DFT results

crystal; symmetry; functional; unscreened intraband plasma energy [eV]; lowest of the three principal unscreened plasma energies [eV]; energy of the lowest plasmon mode [eV]; LSPR quality factor −ε′/ε″ (λ = 633 nm); percentage of solar radiation absorbed by an opaque slab [%]; light transmittance τ_v of a 10 nm layer [%]
Al1 Ge3 La2 Pt4; P4̄m2; r²SCAN; 4.24; 2.54; 14.97; 0.13; 43; 38